Sr4Lu6O13 [P21/m] by r2SCANh → theoretical band-gap energy 4.81 eV